DFT results

HISS gives hexagonal Zr₃Ti₃Ge₂Sb (space group #189) a V/N of 18.6 Å3/atom.